Simulation summary

Within RPBE on r2SCAN geometries, vacancy-mediated migration of Ru in W (wolfram) (space group Im3̄m, no. 229) (on W's site, paired with a vacancy of W) (remark: not checked against measurements) is found to have a migration barrier in all three dimensions of 1.60 eV, a maximum saddle-point energy of the dopant-moving jumps, with the lowest dopant–vacancy pair as zero of 1.19 eV and a solute–vacancy binding energy (positive = attractive) of 0.48 eV.
Al vacancy in ZrAl (space group Cmcm) was studied in RPBE (remark: the same calculation in r2SCAN missed its lab check on diffusion in compounds), where its migration barrier along the a axis equals 1.92 eV, its activation energy for diffusion along a (formation + migration), stoichiometric crystal at 300 °C equals 3.92 eV, its activation energy for migration along [001] equals 0.95 eV and its c-axis diffusion activation energy Q, E_f + Em, stoichiometric composition at 300 °C equals 2.94 eV.
Within r²SCAN, Al vacancy in AuAl (space group P21/m) (cell with β = 92°) (remark: this method missed its lab check on diffusion in compounds) is found to have a migration barrier along b of 0.69 eV, a total diffusion barrier along the b axis including defect formation, at stoichiometry and 300 °C of 1.48 eV and an Em (∥ b) from the lowest metastable minimum on the path of 0.51 eV.
Within PBEsol, diffusion of the Si vacancy along the Σ5 (310)[001] symmetric tilt grain boundary in fluorite NiSi2 (remark: not checked against measurements) is found to have an Em along [001] of 1.20 eV, an Em along [13̄0] of 0.96 eV, an excess migration barrier over bulk for the easiest direction of -0.28 eV and a migration barrier in the easiest direction minus the bulk's, plus the segregation energy of -0.27 eV.
Within RPBE, the Lu adatom on Al/Lu-terminated C15 Al2Lu(110) (ideal cut, lowest-energy termination) (remark: the same calculation in r2SCAN missed its lab check on pure metals' adatoms; its lowest form is Lu on Al's site plus Al adatom; this ideal face wouldn't be stable in equilibrium) is found to have a migration barrier parallel to [1̄10] of 1.56 eV, an activation energy for diffusion along [1̄10] (formation + migration), stoichiometric crystal at 300 °C of 1.94 eV and a transition-state energy above the lowest-lying metastable state on the migration path along [1̄10] of 1.30 eV.
Within r²SCAN, the Nb self-interstitial (Nbᵢ) in NbSi₂ (niobium disilicide) (space group P6₂22, no. 180) (remark: this method missed its lab check on diffusion in compounds) is found to have an activation energy for migration along [001] of 1.05 eV and a c-axis diffusion activation energy Q, E_f + Em, stoichiometric composition at 300 °C of 6.92 eV.
Within r²SCAN, migration of the W_Cu–V_Cu pair in Cu (copper) (path: the lowest for long-range travel) is found to have a migration energy ΔEm of 1.16 eV.
the vacancy left by removing one Si atom from the Si-terminated (101̄2) surface of C40 VSi₂ (ideal cut, lowest-energy termination) was studied in PBEsol (remark: the same calculation in r2SCAN missed its lab check on pure metals' adatoms; uses lower magnetic states in which it wasn't relaxed; this ideal face wouldn't be stable in equilibrium), where its migration barrier parallel to [010] equals 0.63 eV, its activation energy for diffusion along [010] (formation + migration), stoichiometric crystal at 300 °C equals 1.45 eV, its diffusion barrier Em perpendicular to [010] equals 1.49 eV and its E_f + Em, diffusion ⊥ [010], stoichiometric, 300 °C equals 2.30 eV.